Computed values

HSE06-D3(BJ)//r²SCAN+rVV10 gives the etch step CH2F2(g) → CH2F (on 1 O) + F (on 1 Ge) (CH2F2 breaking its C-F bond) on bare rutile GeO2(110) (1.07 nm² cell) (remark: not checked against measurements; sensitive to the slab's thickness) an adsorption energy ΔE_ads of the unreacted species (more negative = more strongly bound) of -0.63 eV and an E_rxn (product minus isolated reactants) of -1.87 eV. optB86b-vdW predicts that a bilayer of ZrSSe (Se-Zr-S from the bottom) on SnS2 in AbC CaB stacking (sites lettered from the bottom, anions in capitals, strained to a common lattice) (remark: not checked against measurements) has an electrostatic potential jump from the vacuum below to the vacuum above of -86.1 mV. PBE0-D3(BJ) on r²SCAN+rVV10 geometries gives the reaction In-O + CH3OH → In-OCH3 + H-O of one molecule with one In-O bond in amorphous In2O3 (at one 2.05 Å bond picked as typical, with the attacked In bonded to 6 O, and the leaving O to 3 In at angles of 102° and 130° to the bond) (remark: a learned potential made the glass; the molecule falls apart with no barrier; the attacked bond doesn't fully break) a calculated zone-centre energy gap of the cell at the product geometry of 2.60 eV. r²SCAN predicts that an O atom (bonded to 4 In; 3.76 Å from the defect) at interstitial H (charge +1; as a hydroxyl; nearest metals In at 2.7 Å, In at 2.7 Å, In at 2.9 Å, Zn at 3.1 Å and In at 3.1 Å) in amorphous In-Ga-Zn-O (In:Ga:Zn = 10:1:1) (remark: not checked against measurements; a learned potential made the glass; without the cell's charged background, about 0.2 eV higher per unit of positive charge; with the core hole its sign may differ) has an initial-state O 1s core-level binding energy shift relative to the O average in the defect-free film of 0.47 eV and a ΔEB(O 1s, initial state) with respect to the same site in the defect-free cell of -0.05 eV. transition-state theory on rev-vdW-DF2 with r²SCAN+rVV10's prefactor gives a single Au adatom on monolayer 1T-HfSe2 (remark: the same calculation in r2SCAN+rVV10 missed its lab check on barriers) a per-path rate constant for hopping in the lowest-barrier direction at 25 °C of 5.7e+09 s⁻¹, a per-path rate constant for hopping in the lowest-barrier direction at 100 °C of 1.9e+10 s⁻¹ and a per-path rate constant for hopping in the lowest-barrier direction at 250 °C of 7.5e+10 s⁻¹. r²SCAN predicts that In_N in Ta₅N₆ (space group P6₃/mcm, hexagonal) has a net Bader charge of indium of 1.05 e, an In site moment, m(In) of 0 Bohr magnetons, a relaxation volume ΔV_rel of 9.6 Å3, a minimum In-N distance of 2.24 angstrom and a minimum In-Ta distance of 2.76 angstrom. transition-state theory with Eckart tunneling on PW6B95-D3(BJ)//ωB97X-D3(BJ) predicts that the bimolecular gas-phase exchange GeCl₄ + SiF₄ → GeCl₃F + SiClF₃ (remark: not checked against measurements) has a log10(k∞/cm³ molecule⁻¹ s⁻¹) at 100 °C of -37.1, a log10(k∞/cm³ molecule⁻¹ s⁻¹) at 200 °C of -32.2, a log10(k∞/cm³ molecule⁻¹ s⁻¹) at 300 °C of -29.0 and a log10(k∞/cm³ molecule⁻¹ s⁻¹) at 400 °C of -26.7. optB88-vdW//rev-vdW-DF2 predicts that the reaction Co(iPr-dad)2* → Co(CH3CH(CH3)NCHCNCH(CH3)CH3)(iPr-dad)* + H* on Si-terminated CoSi2(111) precovered with 6.1 H per nm² (1.49 nm² cell, iPr-dad: 1,4-diisopropyl-1,4-diazabutadiene) (remark: the same calculation in rev-vdW-DF2 missed its lab check on clean surfaces' barriers; any barrier to entering the layer is left out) has an ETS − E(gas-phase reactant) of -0.33 eV.